Compound & Space group & Case & Method & Remark & Result \\
\hline
SrAuP & Immm & - & PET-OMat-S (machine-learned potential) & - & shear modulus (VRH average) 32.42 GPa; isotropic Young's modulus in the Voigt–Reuss–Hill (VRH) scheme 83.32 GPa; ν (Hill average) 0.285; longitudinal sound velocity v_l (polycrystalline) 3.831 km s⁻¹; transverse wave speed c_T in a polycrystalline solid 2.101 km s⁻¹; elastic-constant Debye temperature T_D 242.5 K \\
Au2Cu3 & I4/mmm & - & PBEsol & - & calculated bandgap energy 0.00 eV \\
Ti4TaRu & C2/m & (110) face, 11.6-Å-thick slab & HSE06 & doubtful: it includes the strain energy of another functional's geometry & surface energy σ 2.31 J/m2 \\
Zr2CoSi & Pmc21 & (010) surface, 10.6 Å film & SevenNet-l3i5 (machine-learned potential) & - & surface energy σ 1.81 J/m2 \\